Simulation summary

orthorhombic LaB (Cmcm, #63) was studied in r²SCAN+rVV10, where its 5d orbital population per La atom (occupied states) equals 2.1, its occupied La 5d band centre relative to EF equals -1.66 eV, its 4f orbital population per La atom (occupied states) equals 0.1, its occupied La 4f band centre relative to EF equals -1.65 eV, its 2p orbital population per B atom (occupied states) equals 2.3 and its occupied B 2p band centre relative to EF equals -3.32 eV. tetragonal HfNi7P2 (I4/mmm, #139) was studied in DFT (r2SCAN), where its 5d orbital population per Hf atom (occupied states) equals 3.2, its occupied Hf 5d band centre relative to EF equals -3.41 eV, its 3d orbital population per Ni atom (occupied states) equals 8.8, its occupied Ni 3d band centre relative to EF equals -2.50 eV, its 3p orbital population per P atom (occupied states) equals 3.9 and its occupied P 3p band centre relative to EF equals -5.83 eV. Within DFT (r2SCAN), monoclinic AgPdF4 (C2/c, #15) is found to have a 4d orbital population per Ag atom (occupied states) of 9.8, an occupied Ag 4d band center relative to the valence band maximum of -1.05 eV, a 4d orbital population per Pd atom (occupied states) of 8.0, an occupied Pd 4d band center relative to the valence band maximum of -3.05 eV, a 2p orbital population per F atom (occupied states) of 5.6 and an occupied F 2p band center relative to the valence band maximum of -4.28 eV. cubic TiMnPtGa (F-43m, #216) was studied in DFT (r2SCAN), where its 3d orbital population per Ti atom (occupied states) equals 2.9, its occupied Ti 3d band centre relative to EF equals -2.47 eV, its 3d orbital population per Mn atom (occupied states) equals 5.7, its occupied Mn 3d band centre relative to EF equals -2.66 eV, its 5d orbital population per Pt atom (occupied states) equals 8.9 and its occupied Pt 5d band centre relative to EF equals -4.67 eV. triclinic C26H37ClO6SSi (P1, #1) was studied in r²SCAN+rVV10, where its 1s orbital population per H atom (occupied states) equals 0.7, its occupied H 1s band center relative to the valence band maximum equals -5.03 eV, its 3p orbital population per Si atom (occupied states) equals 1.5, its occupied Si 3p band center relative to the valence band maximum equals -3.37 eV, its 2p orbital population per C atom (occupied states) equals 2.9 and its occupied C 2p band center relative to the valence band maximum equals -4.74 eV. rhombohedral CaY2Mg9 (R-3m, #166) was studied in DFT (r2SCAN), where its 4d orbital population per Y atom (occupied states) equals 2.5 and its occupied Y 4d band centre relative to EF equals -1.05 eV. monoclinic Sr2Ge2S5 (P21/c, #14) was studied in DFT (r2SCAN), where its 4s orbital population per Ge atom (occupied states) equals 1.3, its occupied Ge 4s band center relative to the valence band maximum equals -9.16 eV, its 4p orbital population per Ge atom (occupied states) equals 2.3, its 3p orbital population per S atom (occupied states) equals 4.9 and its occupied S 3p band center relative to the valence band maximum equals -1.87 eV. SrCa2HgF8 (Pmmm) was studied in DFT (r2SCAN), where its 5d orbital population per Hg atom (occupied states) equals 9.9, its occupied Hg 5d band center relative to the valence band maximum equals -3.24 eV, its 2p orbital population per F atom (occupied states) equals 5.8 and its occupied F 2p band center relative to the valence band maximum equals -1.76 eV. tetragonal SrZrO3 was studied in DFT (r2SCAN), where its 4d orbital population per Zr atom (occupied states) equals 1.8, its occupied Zr 4d band center relative to the valence band maximum equals -2.66 eV, its 2p orbital population per O atom (occupied states) equals 5.1 and its occupied O 2p band center relative to the valence band maximum equals -1.57 eV. Within DFT (r2SCAN), U2ZrS5 (Pnma) is found to have a 6d orbital population per U atom (occupied states) of 2.1, a 5f orbital population per U atom (occupied states) of 3.1, an occupied U 5f band centre relative to EF of -0.60 eV, a 4d orbital population per Zr atom (occupied states) of 2.6, a 3p orbital population per S atom (occupied states) of 4.5 and an occupied S 3p band centre relative to EF of -4.14 eV. Within DFT (r2SCAN), monoclinic YZr3F15 (C2/c, #15) is found to have a 4d orbital population per Y atom (occupied states) of 0.9, an occupied Y 4d band center relative to the valence band maximum of -2.55 eV, a 4d orbital population per Zr atom (occupied states) of 1.4, an occupied Zr 4d band center relative to the valence band maximum of -3.03 eV, a 2p orbital population per F atom (occupied states) of 5.5 and an occupied F 2p band center relative to the valence band maximum of -1.73 eV. cubic ordered NiGa0.5Al0.5 (Fm-3m, #225) was studied in DFT (r2SCAN), where its 3p orbital population per Al atom (occupied states) equals 2.3 and its occupied Al 3p band centre relative to EF equals -4.81 eV.